CdSnAs₂ (110)/SiO₂ (100) (P4₁2₁2) stack | r²SCAN+rVV10 | shortest film–substrate distance: 1.83 Å
TaN-terminated ε-Fe2N-type Ta₂N (−12−11)–Co (0001) interface | r²SCAN+rVV10 (remark: this method failed its lab check) | work of separation: 4.28 J m-2 | adhesion energy Wad (capped at twice the metal's surface energy): 4.28 J m-2 | angle of contact: 47 deg
In (101)/TaB₂ (10-11) stack | r²SCAN+rVV10 | work of separation: 1.62 J m-2 | shortest film–substrate distance: 2.44 Å | contact potential difference: -0.49 eV
Ta₂Ni/3C-SiC (110) | r²SCAN with HSE06 band edges (remark: this method failed its lab check) | Schottky barrier height for electrons: 0.32 eV | Schottky barrier height for holes: 1.91 eV
Be(0001) on MgF2(100) (rutile structure) | r²SCAN+rVV10 | interface spacing: 2.99 Å
WSe₂ monolayer on a TaN (100) electrode | r²SCAN+rVV10 with HSE06 band edges (remark: this method failed a lab check: a barrier's change between two contacts, against spectra) | Schottky barrier height for electrons: 0.429 eV | Schottky barrier height for holes: 1.321 eV
PtGe₂/GaAs (110) | r²SCAN | interface energy: 0.65 J m-2
cubic TaN (100)/PtGeSe (010) stack | r²SCAN+rVV10 (remark: this method failed a lab check: work of separation) | work of separation: 1.96 J m-2